DFT results

PET-OMAD-S (machine-learned potential) predicts that the (010) ordered NbW0.5Mo1.5 surface in Cmmm, #65 (6.7 Å film) has a γ_surf of 3.03 J/m². HSE gives the (001) surface of YNiGe2 in Cmcm (4.1 Å film) a calculated E_gap of 0.00 eV. r²SCAN predicts that ordered TiTa0.5Nb0.5C in P3m1, #156 has a density of states N(E) averaged over approximately EF ± 0.4 eV of 0.664 states/eV per atom. r²SCAN+D3(BJ)+SOC predicts that neutral V(Au) (4-fold site) in Au3Ba2GeSn4 in P-4m2, #115 (30-atom cell) has a density of states N(E) averaged over approximately EF ± 0.4 eV of 0.389 states/eV per atom.